Relaxed structures from a DFT study of Ta on Si's site at the Frank partial of interstitial type in Si (Fd-3m)

They can include metastable forms and reference structures, such as a clean host or a free molecule. Learned potentials proposed many of the starting structures, and made any amorphous part.

The defect in the dipole's cell (Si623Ta, charge +1), relaxed in r2SCAN:
624
Lattice="20.0514 -20.3168 -0.0005 20.2121 20.3168 -0.0013 0 0 15.3992" pbc="T T T"
Si 25.356 -12.402 0.017
Si 18.65 -9.758 0.018
Si 14.129 -9.144 0.006
Si 20.9 -9.014 0.035
Si 14.143 -6.757 0.042
Si 25.568 6.802 0.03
Si 18.801 9.018 0.033
Si 25.584 9.195 -0.002
Si 21.048 9.771 0.012
Si 14.335 12.391 0.021
Si 25.371 -10.06 0.051
Si 27.657 -9.54 0.091
Si 27.651 -7.159 0.103
Si 20.926 -6.664 0.069
Si 29.916 -6.591 0.108
Si 23.207 -5.985 0.085
Si 16.379 -5.891 0.063
Si 23.255 -3.611 0.116
Si 16.393 -3.513 0.11
Si 25.545 -2.924 0.132
Si 11.804 -2.808 0.118
Si 18.674 -2.736 0.116
Si 25.706 -0.509 0.141
Si 21.056 2.749 0.11
Si 27.997 3.01 0.051
Si 23.336 3.532 0.096
Si 16.46 3.6 0.128
Si 23.339 5.914 0.052
Si 16.501 5.975 0.09
Si 9.778 6.552 0.125
Si 18.78 6.667 0.068
Si 12.044 7.131 0.11
Si 12.041 9.511 0.092
Si 14.323 10.047 0.053
Si 29.936 -4.198 0.154
Si 18.734 -0.366 0.178
Si 21.017 0.377 0.17
Si 14.172 2.89 0.159
Si 9.758 4.157 0.172
Si 14.182 0.471 0.272
Si 11.918 -0.295 0.424
Ta 28.176 0.414 0.416
Si 8.291 -1.334 1.474
Si 6.002 -1.134 1.601
Si 31.345 1.413 1.598
Si 33.679 -1.104 1.7
Si 5.942 1.126 1.659
Si 33.648 1.163 1.665
Si 3.831 1.954 1.748
Si 22.072 18.35 1.74
Si 19.726 -19.148 1.765
Si 6.383 -4.759 1.842
Si 8.503 -3.628 1.841
Si 35.8 -1.938 1.76
Si 37.789 1.982 1.756
Si 22.124 16.01 1.839
Si 19.923 19.158 1.764
Si 24.114 -16.064 1.874
Si 17.555 -15.993 1.85
Si 19.751 -15.204 1.864
Si 26.441 -13.258 1.941
Si 13.092 -13.178 1.878
Si 19.752 -12.873 1.902
Si 15.275 -12.216 1.897
Si 21.988 -12.149 1.92
Si 15.281 -9.86 1.929
Si 10.814 -9.556 1.896
Si 17.51 -9.01 1.947
Si 10.858 -7.179 1.89
Si 33.327 -4.743 1.911
Si 35.616 -4.244 1.878
Si 31.202 3.721 1.859
Si 6.36 4.734 1.899
Si 33.326 4.814 1.856
Si 28.847 7.245 1.893
Si 22.199 9.033 1.939
Si 28.888 9.619 1.895
Si 24.424 9.898 1.92
Si 17.704 12.151 1.919
Si 24.43 12.255 1.886
Si 19.937 12.883 1.897
Si 13.251 13.247 1.946
Si 26.613 13.233 1.866
Si 19.931 15.214 1.859
Si 28.741 -10.453 2.022
Si 22.011 -9.814 1.957
Si 24.287 -9.193 1.978
Si 31.002 -7.512 2.027
Si 24.31 -6.831 2.009
Si 17.529 -6.649 1.984
Si 26.591 -6.221 2.032
Si 12.983 -6.023 1.97
Si 19.793 -5.878 1.998
Si 12.973 -3.588 2.033
Si 19.832 -3.513 2.033
Si 22.127 -2.788 2.042
Si 15.236 -2.734 2.042
Si 24.516 2.745 2.011
Si 19.899 3.528 2.03
Si 26.761 3.64 2.005
Si 19.925 5.892 1.994
Si 26.729 6.078 1.962
Si 13.111 6.199 2.038
Si 22.186 6.67 1.974
Si 15.392 6.82 2.012
Si 8.695 7.485 2.035
Si 15.412 9.183 1.979
Si 17.686 9.815 1.955
Si 10.956 10.427 2.02
Si 26.63 -3.817 2.06
Si 28.919 -3.236 2.135
Si 22.211 -0.412 2.072
Si 24.524 0.339 2.076
Si 17.588 0.421 2.108
Si 17.609 2.797 2.054
Si 10.793 3.151 2.131
Si 13.074 3.793 2.074
Si 15.317 -0.34 2.168
Si 10.874 0.715 2.425
Si 28.979 -0.821 2.486
Si 8.818 -0.066 3.337
Si 5.022 -1.923 3.549
Si 30.915 0.091 3.469
Si 7.14 1.595 3.58
Si 34.643 1.952 3.602
Si 20.74 -18.344 3.695
Si 32.561 -1.598 3.663
Si 2.865 -1.158 3.656
Si 36.816 -1.143 3.685
Si 2.828 1.154 3.672
Si 36.796 1.171 3.677
Si 18.906 18.354 3.691
Si 20.825 -16.002 3.784
Si 23.043 -15.267 3.802
Si 16.471 -15.221 3.783
Si 23.076 -12.954 3.842
Si 16.435 -12.899 3.818
Si 18.648 -12.095 3.832
Si 11.961 -10.215 3.822
Si 9.709 -6.528 3.805
Si 5.177 -4.211 3.758
Si 9.727 -4.14 3.789
Si 32.252 -3.887 3.837
Si 7.442 3.878 3.821
Si 29.976 4.203 3.805
Si 34.515 4.245 3.776
Si 29.993 6.589 3.811
Si 32.131 7.74 3.806
Si 25.582 9.196 3.848
Si 27.74 10.269 3.82
Si 21.05 12.112 3.825
Si 27.784 12.631 3.798
Si 23.261 12.925 3.807
Si 16.613 12.955 3.841
Si 23.221 15.246 3.769
Si 16.639 15.27 3.803
Si 18.854 16.011 3.78
Si 25.357 -12.401 3.867
Si 25.373 -10.058 3.901
Si 18.654 -9.755 3.868
Si 27.658 -9.535 3.943
Si 14.123 -9.154 3.857
Si 20.903 -9.009 3.885
Si 14.141 -6.763 3.892
Si 20.931 -6.658 3.92
Si 23.211 -5.973 3.936
Si 16.378 -5.894 3.912
Si 27.923 2.847 3.946
Si 23.345 3.525 3.932
Si 23.341 5.91 3.898
Si 16.501 5.975 3.939
Si 18.78 6.667 3.916
Si 25.568 6.804 3.883
Si 18.801 9.018 3.882
Si 12.041 9.512 3.942
Si 21.048 9.771 3.86
Si 14.324 10.046 3.903
Si 14.337 12.39 3.871
Si 27.658 -7.154 3.955
Si 29.926 -6.596 3.976
Si 29.948 -4.209 4.031
Si 23.261 -3.596 3.968
Si 16.394 -3.514 3.958
Si 25.55 -2.892 3.989
Si 11.803 -2.808 3.967
Si 18.676 -2.737 3.961
Si 18.748 -0.366 4.012
Si 21.04 0.376 3.993
Si 21.063 2.749 3.952
Si 14.172 2.89 4.007
Si 16.46 3.6 3.975
Si 9.757 4.156 4.022
Si 9.778 6.552 3.975
Si 12.043 7.131 3.96
Si 25.583 -0.467 4.072
Si 14.181 0.47 4.119
Si 11.917 -0.296 4.272
Si 27.85 0.314 4.267
Si 8.286 -1.334 5.325
Si 31.41 1.373 5.421
Si 5.996 -1.134 5.453
Si 5.936 1.127 5.511
Si 33.692 1.147 5.516
Si 19.731 -19.148 5.621
Si 35.856 -1.954 5.628
Si 33.756 -1.114 5.581
Si 3.822 1.953 5.602
Si 37.797 1.982 5.614
Si 22.068 18.352 5.59
Si 19.918 19.158 5.615
Si 24.112 -16.066 5.725
Si 17.559 -15.992 5.703
Si 19.754 -15.203 5.715
Si 13.087 -13.192 5.728
Si 15.27 -12.222 5.746
Si 10.812 -9.561 5.745
Si 10.859 -7.183 5.739
Si 6.381 -4.757 5.693
Si 35.627 -4.254 5.731
Si 8.501 -3.627 5.691
Si 31.197 3.677 5.705
Si 6.358 4.733 5.749
Si 33.315 4.799 5.708
Si 28.841 7.233 5.742
Si 28.889 9.611 5.742
Si 24.428 12.256 5.736
Si 19.937 12.883 5.746
Si 26.611 13.235 5.718
Si 19.932 15.215 5.709
Si 22.124 16.011 5.688
Si 26.44 -13.259 5.791
Si 19.755 -12.872 5.753
Si 21.989 -12.147 5.77
Si 15.278 -9.866 5.778
Si 22.012 -9.812 5.807
Si 24.288 -9.188 5.827
Si 17.507 -9.014 5.796
Si 17.525 -6.653 5.833
Si 12.983 -6.025 5.819
Si 19.788 -5.881 5.847
Si 33.335 -4.745 5.759
Si 19.924 5.891 5.841
Si 26.726 6.06 5.808
Si 22.185 6.668 5.819
Si 22.198 9.031 5.787
Si 15.413 9.182 5.829
Si 17.687 9.815 5.804
Si 24.422 9.899 5.769
Si 17.705 12.151 5.768
Si 13.255 13.246 5.797
Si 28.742 -10.454 5.871
Si 31.008 -7.519 5.885
Si 24.312 -6.825 5.857
Si 26.593 -6.211 5.88
Si 26.631 -3.802 5.909
Si 12.973 -3.59 5.881
Si 19.824 -3.517 5.883
Si 22.114 -2.788 5.893
Si 15.236 -2.735 5.89
Si 22.156 -0.411 5.936
Si 17.592 0.42 5.946
Si 17.609 2.796 5.899
Si 24.486 2.751 5.872
Si 19.898 3.526 5.874
Si 26.74 3.619 5.861
Si 13.075 3.792 5.923
Si 13.113 6.197 5.887
Si 15.393 6.819 5.861
Si 8.694 7.485 5.885
Si 10.959 10.422 5.874
Si 28.908 -3.162 5.967
Si 15.319 -0.341 6.011
Si 24.43 0.353 5.969
Si 10.794 3.15 5.98
Si 28.833 -0.717 6.277
Si 10.876 0.714 6.274
Si 8.819 -0.065 7.185
Si 30.857 0.064 7.254
Si 5.014 -1.92 7.401
Si 7.141 1.595 7.428
Si 32.535 -1.592 7.484
Si 2.855 -1.158 7.511
Si 2.82 1.154 7.53
Si 36.799 1.169 7.535
Si 34.648 1.946 7.462
Si 20.73 -18.345 7.557
Si 20.824 -16.004 7.637
Si 16.467 -15.223 7.634
Si 5.175 -4.208 7.608
Si 9.728 -4.141 7.638
Si 36.839 -1.144 7.554
Si 29.966 4.184 7.646
Si 34.511 4.239 7.625
Si 27.784 12.627 7.645
Si 23.219 15.249 7.619
Si 18.858 16.009 7.633
Si 18.923 18.352 7.555
Si 23.043 -15.268 7.653
Si 23.076 -12.955 7.692
Si 16.433 -12.902 7.668
Si 25.356 -12.401 7.716
Si 18.646 -12.098 7.681
Si 11.958 -10.22 7.671
Si 25.373 -10.058 7.749
Si 18.651 -9.757 7.718
Si 14.12 -9.158 7.705
Si 20.9 -9.012 7.734
Si 14.138 -6.766 7.741
Si 9.709 -6.53 7.653
Si 32.251 -3.883 7.677
Si 7.443 3.878 7.669
Si 23.333 5.915 7.75
Si 29.99 6.575 7.656
Si 25.564 6.799 7.727
Si 32.125 7.733 7.654
Si 18.801 9.017 7.731
Si 25.581 9.192 7.695
Si 21.048 9.77 7.71
Si 27.74 10.264 7.667
Si 21.049 12.112 7.675
Si 14.341 12.388 7.721
Si 23.258 12.929 7.655
Si 16.617 12.951 7.694
Si 16.645 15.265 7.657
Si 27.658 -9.534 7.79
Si 27.656 -7.152 7.801
Si 20.926 -6.661 7.769
Si 29.92 -6.575 7.814
Si 23.205 -5.976 7.784
Si 16.374 -5.896 7.761
Si 23.248 -3.599 7.817
Si 16.389 -3.517 7.808
Si 25.533 -2.892 7.837
Si 11.804 -2.809 7.816
Si 18.668 -2.739 7.811
Si 21.045 2.75 7.805
Si 27.901 2.84 7.801
Si 23.321 3.533 7.789
Si 16.462 3.598 7.825
Si 16.501 5.974 7.788
Si 9.779 6.55 7.823
Si 18.78 6.665 7.765
Si 12.045 7.126 7.809
Si 12.044 9.504 7.791
Si 14.326 10.045 7.753
Si 29.94 -4.177 7.853
Si 25.527 -0.467 7.934
Si 18.721 -0.367 7.866
Si 20.996 0.378 7.85
Si 14.174 2.889 7.856
Si 9.758 4.155 7.871
Si 14.186 0.47 7.966
Si 11.921 -0.296 8.12
Si 27.779 0.317 8.097
Si 8.289 -1.334 9.171
Si 31.364 1.354 9.238
Si 6 -1.134 9.301
Si 33.718 -1.115 9.42
Si 5.941 1.126 9.36
Si 33.65 1.147 9.358
Si 19.715 -19.149 9.485
Si 6.382 -4.756 9.541
Si 8.502 -3.627 9.539
Si 35.827 -1.949 9.474
Si 3.828 1.953 9.451
Si 37.773 1.977 9.483
Si 31.188 3.661 9.546
Si 22.124 16.01 9.541
Si 22.066 18.351 9.452
Si 19.915 19.157 9.484
Si 24.113 -16.065 9.574
Si 17.553 -15.997 9.555
Si 19.75 -15.206 9.566
Si 26.441 -13.26 9.64
Si 13.083 -13.198 9.575
Si 19.751 -12.875 9.602
Si 15.266 -12.226 9.594
Si 21.986 -12.15 9.619
Si 15.275 -9.869 9.627
Si 10.811 -9.562 9.593
Si 17.504 -9.017 9.645
Si 10.858 -7.184 9.587
Si 33.334 -4.745 9.6
Si 35.625 -4.252 9.578
Si 6.359 4.733 9.598
Si 33.306 4.793 9.555
Si 28.84 7.227 9.589
Si 22.196 9.033 9.638
Si 28.888 9.607 9.589
Si 24.419 9.904 9.613
Si 17.706 12.15 9.622
Si 24.427 12.259 9.582
Si 19.938 12.882 9.599
Si 13.254 13.245 9.643
Si 26.61 13.236 9.563
Si 19.932 15.214 9.562
Si 28.742 -10.457 9.717
Si 22.009 -9.815 9.656
Si 24.285 -9.193 9.675
Si 31.007 -7.523 9.715
Si 24.305 -6.83 9.705
Si 17.521 -6.656 9.683
Si 26.586 -6.22 9.725
Si 12.982 -6.026 9.669
Si 19.784 -5.884 9.696
Si 26.618 -3.812 9.75
Si 12.972 -3.59 9.731
Si 19.815 -3.521 9.733
Si 22.101 -2.793 9.742
Si 15.235 -2.735 9.741
Si 24.467 2.752 9.724
Si 19.895 3.528 9.731
Si 26.72 3.628 9.706
Si 19.921 5.892 9.694
Si 26.718 6.066 9.656
Si 13.113 6.196 9.738
Si 22.182 6.67 9.673
Si 15.393 6.818 9.712
Si 8.695 7.482 9.733
Si 15.414 9.182 9.68
Si 17.688 9.814 9.656
Si 10.959 10.419 9.715
Si 28.893 -3.171 9.8
Si 22.114 -0.416 9.787
Si 17.584 0.42 9.805
Si 24.368 0.353 9.812
Si 17.606 2.796 9.754
Si 10.795 3.15 9.83
Si 13.076 3.791 9.773
Si 15.315 -0.341 9.865
Si 28.807 -0.724 10.073
Si 10.879 0.714 10.123
Si 8.822 -0.067 11.034
Si 30.81 0.064 11.095
Si 5.025 -1.923 11.25
Si 32.497 -1.592 11.329
Si 7.146 1.595 11.277
Si 34.576 1.933 11.33
Si 20.74 -18.344 11.404
Si 2.869 -1.158 11.361
Si 36.794 -1.147 11.414
Si 2.829 1.153 11.377
Si 36.746 1.167 11.4
Si 18.89 18.354 11.412
Si 20.826 -16.003 11.486
Si 23.044 -15.268 11.502
Si 16.46 -15.229 11.483
Si 23.075 -12.956 11.541
Si 16.428 -12.906 11.516
Si 18.641 -12.102 11.53
Si 11.959 -10.218 11.519
Si 9.709 -6.527 11.501
Si 5.178 -4.211 11.459
Si 9.728 -4.139 11.486
Si 32.249 -3.889 11.52
Si 7.444 3.878 11.519
Si 29.967 4.18 11.487
Si 34.5 4.231 11.474
Si 29.993 6.575 11.503
Si 32.126 7.734 11.5
Si 25.577 9.206 11.539
Si 27.739 10.271 11.51
Si 21.051 12.111 11.526
Si 27.784 12.632 11.492
Si 23.261 12.925 11.507
Si 16.613 12.954 11.544
Si 23.222 15.245 11.47
Si 16.638 15.269 11.507
Si 18.852 16.01 11.484
Si 25.355 -12.404 11.565
Si 25.37 -10.063 11.598
Si 18.648 -9.761 11.567
Si 27.656 -9.544 11.637
Si 14.12 -9.157 11.554
Si 20.897 -9.016 11.583
Si 27.652 -7.166 11.642
Si 14.138 -6.766 11.591
Si 20.92 -6.666 11.618
Si 29.92 -6.609 11.648
Si 23.199 -5.984 11.632
Si 16.374 -5.896 11.612
Si 27.881 2.859 11.642
Si 23.334 5.917 11.602
Si 16.501 5.975 11.64
Si 18.78 6.666 11.618
Si 25.557 6.819 11.568
Si 18.801 9.017 11.584
Si 12.042 9.509 11.64
Si 21.048 9.771 11.562
Si 14.324 10.046 11.603
Si 14.336 12.39 11.57
Si 29.945 -4.226 11.654
Si 23.236 -3.609 11.665
Si 16.389 -3.517 11.66
Si 25.52 -2.909 11.678
Si 11.804 -2.808 11.666
Si 18.669 -2.738 11.665
Si 18.722 -0.366 11.725
Si 20.999 0.378 11.717
Si 21.049 2.75 11.661
Si 14.173 2.89 11.708
Si 23.328 3.533 11.651
Si 16.46 3.599 11.678
Si 9.759 4.156 11.721
Si 9.779 6.551 11.673
Si 12.044 7.129 11.659
Si 25.463 -0.486 11.756
Si 27.688 0.326 11.838
Si 14.184 0.47 11.82
Si 11.92 -0.295 11.972
Si 8.293 -1.335 13.023
Si 31.243 1.31 13.142
Si 6.005 -1.134 13.152
Si 5.945 1.126 13.209
Si 33.563 1.141 13.239
Si 19.72 -19.149 13.323
Si 35.771 -1.939 13.34
Si 33.641 -1.117 13.293
Si 3.833 1.954 13.299
Si 37.781 1.98 13.315
Si 22.072 18.35 13.293
Si 19.922 19.157 13.32
Si 24.114 -16.064 13.424
Si 17.555 -15.995 13.401
Si 19.751 -15.205 13.414
Si 13.079 -13.199 13.422
Si 15.264 -12.227 13.443
Si 10.813 -9.555 13.441
Si 10.858 -7.179 13.436
Si 6.384 -4.759 13.392
Si 35.615 -4.248 13.429
Si 8.503 -3.628 13.39
Si 31.171 3.647 13.398
Si 6.36 4.734 13.448
Si 33.297 4.787 13.401
Si 28.846 7.247 13.431
Si 28.887 9.621 13.433
Si 24.431 12.254 13.436
Si 19.937 12.882 13.448
Si 26.613 13.233 13.415
Si 19.93 15.214 13.411
Si 22.124 16.009 13.39
Si 26.441 -13.259 13.49
Si 19.751 -12.874 13.451
Si 21.986 -12.151 13.469
Si 15.275 -9.868 13.476
Si 22.008 -9.816 13.505
Si 24.285 -9.197 13.525
Si 17.505 -9.016 13.495
Si 17.523 -6.654 13.533
Si 12.983 -6.023 13.519
Si 19.787 -5.883 13.547
Si 33.325 -4.743 13.453
Si 26.734 3.676 13.548
Si 19.923 5.892 13.546
Si 26.717 6.098 13.489
Si 22.184 6.671 13.525
Si 22.198 9.034 13.489
Si 15.412 9.183 13.53
Si 17.686 9.815 13.506
Si 24.424 9.898 13.469
Si 17.704 12.151 13.471
Si 13.249 13.247 13.495
Si 28.74 -10.456 13.569
Si 31.002 -7.518 13.571
Si 24.302 -6.835 13.554
Si 26.588 -6.243 13.571
Si 26.605 -3.838 13.594
Si 12.973 -3.588 13.581
Si 19.822 -3.519 13.585
Si 28.916 -3.272 13.601
Si 22.112 -2.791 13.598
Si 15.236 -2.734 13.592
Si 22.146 -0.411 13.648
Si 17.607 2.796 13.605
Si 24.495 2.751 13.58
Si 19.896 3.528 13.584
Si 13.075 3.793 13.624
Si 13.112 6.198 13.588
Si 15.392 6.82 13.562
Si 8.694 7.484 13.583
Si 10.957 10.422 13.568
Si 15.316 -0.34 13.719
Si 24.419 0.344 13.689
Si 17.586 0.421 13.661
Si 10.795 3.151 13.68
Si 28.522 -0.893 13.779
Si 10.878 0.715 13.974
Si 8.823 -0.066 14.885
Si 5.024 -1.923 15.098
Si 30.663 0.081 15.09
Si 7.146 1.595 15.128
Si 34.605 1.947 15.145
Si 20.742 -18.343 15.245
Si 32.407 -1.581 15.207
Si 2.867 -1.158 15.206
Si 36.815 -1.143 15.241
Si 2.83 1.154 15.222
Si 36.767 1.169 15.228
Si 18.905 18.353 15.246
Si 20.826 -16.002 15.334
Si 16.464 -15.224 15.329
Si 5.178 -4.211 15.308
Si 9.728 -4.14 15.338
Si 34.505 4.241 15.316
Si 30.023 4.306 15.344
Si 27.786 12.628 15.345
Si 23.222 15.246 15.319
Si 18.851 16.01 15.331
Si 23.044 -15.267 15.351
Si 23.075 -12.954 15.391
Si 16.43 -12.902 15.365
Si 18.643 -12.098 15.38
Si 11.969 -10.193 15.369
Si 9.71 -6.529 15.353
Si 32.245 -3.89 15.381
Si 7.444 3.878 15.369
Si 30.024 6.656 15.353
Si 32.152 7.772 15.352
Si 27.743 10.265 15.365
Si 21.05 12.112 15.375
Si 23.261 12.925 15.357
Si 16.612 12.956 15.393
Si 16.635 15.271 15.356
